{"compound": "CaScAg6", "space_group": "C2/m", "method": "DFT-r2SCAN", "states at the Fermi level per eV per atom of its element (Ca 3d)": 0.50, "states at the Fermi level per eV per atom of its element (Sc 3d)": 1.09, "states at the Fermi level per eV per atom of its element (Ag 4d)": 0.038}
{"compound": "Sr4NiCoFe2O12", "space_group": "Cm", "method": "r²SCAN+U", "states at the Fermi level per eV per atom of its element (Sr 4d)": 0.009, "states at the Fermi level per eV per atom of its element (Ni 3d)": 0.11, "states at the Fermi level per eV per atom of its element (Co 3d)": 0.12, "states at the Fermi level per eV per atom of its element (Fe 3d)": 0.10, "states at the Fermi level per eV per atom of its element (O 2p)": 0.29}
{"compound": "Sr4Pd3Ge", "space_group": "Pmm2", "method": "DFT-r2SCAN", "states at the Fermi level per eV per atom of its element (Sr 4d)": 0.34, "states at the Fermi level per eV per atom of its element (Pd 4d)": 0.16, "states at the Fermi level per eV per atom of its element (Ge 4s)": 0.012, "states at the Fermi level per eV per atom of its element (Ge 4p)": 1.11}
{"compound": "LaNiIn", "space_group": "P-62m", "method": "DFT-r2SCAN", "states at the Fermi level per eV per atom of its element (La 5d)": 0.95, "states at the Fermi level per eV per atom of its element (La 4f)": 0.14, "states at the Fermi level per eV per atom of its element (Ni 3d)": 0.58, "states at the Fermi level per eV per atom of its element (In 5s)": 0.046, "states at the Fermi level per eV per atom of its element (In 5p)": 0.88}
{"compound": "La3RhCu2In3", "space_group": "P-62m", "method": "DFT-r2SCAN", "states at the Fermi level per eV per atom of its element (La 5d)": 1.11, "states at the Fermi level per eV per atom of its element (La 4f)": 0.12, "states at the Fermi level per eV per atom of its element (Rh 4d)": 0.63, "states at the Fermi level per eV per atom of its element (Cu 3d)": 0.085, "states at the Fermi level per eV per atom of its element (In 5s)": 0.028, "states at the Fermi level per eV per atom of its element (In 5p)": 0.69}
{"compound": "K3CaIr2O9", "space_group": "P63/mmc", "method": "DFT-r2SCAN", "states at the Fermi level per eV per atom of its element (Ca 3d)": 0.087, "states at the Fermi level per eV per atom of its element (Ir 5d)": 0.99, "states at the Fermi level per eV per atom of its element (O 2p)": 0.35}
{"compound": "YMg6Hf", "space_group": "Cmmm", "method": "DFT-r2SCAN", "states at the Fermi level per eV per atom of its element (Y 4d)": 0.92, "states at the Fermi level per eV per atom of its element (Hf 5d)": 1.29}
{"compound": "La3Pt4As4", "space_group": "Immm", "method": "DFT-r2SCAN", "states at the Fermi level per eV per atom of its element (La 5d)": 0.43, "states at the Fermi level per eV per atom of its element (La 4f)": 0.062, "states at the Fermi level per eV per atom of its element (Pt 5d)": 0.26, "states at the Fermi level per eV per atom of its element (As 4s)": 0.033, "states at the Fermi level per eV per atom of its element (As 4p)": 0.19}
{"compound": "CsGaSnTe3", "space_group": "Cmcm", "method": "r²SCAN+rVV10", "states at the Fermi level per eV per atom of its element (Ga 4s)": 0.035, "states at the Fermi level per eV per atom of its element (Ga 4p)": 0.017, "states at the Fermi level per eV per atom of its element (Sn 5s)": 0.067, "states at the Fermi level per eV per atom of its element (Sn 5p)": 0.038, "states at the Fermi level per eV per atom of its element (Te 5s)": 0.00, "states at the Fermi level per eV per atom of its element (Te 5p)": 0.056}
{"compound": "Zr2Ni3As3", "space_group": "Pnma", "method": "DFT-r2SCAN", "states at the Fermi level per eV per atom of its element (Zr 4d)": 0.64, "states at the Fermi level per eV per atom of its element (Ni 3d)": 0.64, "states at the Fermi level per eV per atom of its element (As 4s)": 0.017, "states at the Fermi level per eV per atom of its element (As 4p)": 0.23}
{"compound": "ScPt5Ga", "space_group": "P4/mmm", "method": "DFT-r2SCAN", "states at the Fermi level per eV per atom of its element (Sc 3d)": 0.30, "states at the Fermi level per eV per atom of its element (Pt 5d)": 0.60, "states at the Fermi level per eV per atom of its element (Ga 4s)": 0.058, "states at the Fermi level per eV per atom of its element (Ga 4p)": 0.25}
{"compound": "CaAuZn4", "space_group": "Cmcm", "method": "DFT-r2SCAN", "states at the Fermi level per eV per atom of its element (Ca 3d)": 0.71, "states at the Fermi level per eV per atom of its element (Au 5d)": 0.055, "states at the Fermi level per eV per atom of its element (Zn 3d)": 0.006}
{"compound": "MoMnB3", "space_group": "Cmcm", "method": "DFT-r2SCAN", "states at the Fermi level per eV per atom of its element (Mo 4d)": 0.66, "states at the Fermi level per eV per atom of its element (Mn 3d)": 0.58, "states at the Fermi level per eV per atom of its element (B 2p)": 0.095}
{"compound": "Fe2Rh3Al", "space_group": "Cmmm", "method": "DFT-r2SCAN", "states at the Fermi level per eV per atom of its element (Fe 3d)": 1.14, "states at the Fermi level per eV per atom of its element (Rh 4d)": 0.27, "states at the Fermi level per eV per atom of its element (Al 3p)": 0.12}
{"compound": "Rb4LiPa3S8", "space_group": "R-3m", "method": "r²SCAN+rVV10", "states at the Fermi level per eV per atom of its element (Pa 6d)": 0.55, "states at the Fermi level per eV per atom of its element (Pa 5f)": 1.28, "states at the Fermi level per eV per atom of its element (S 3p)": 0.047}
{"compound": "DyAu2Al2", "space_group": "P4/nmm", "method": "DFT-r2SCAN", "states at the Fermi level per eV per atom of its element (Dy 5d)": 0.81, "states at the Fermi level per eV per atom of its element (Au 5d)": 0.090, "states at the Fermi level per eV per atom of its element (Al 3p)": 0.35}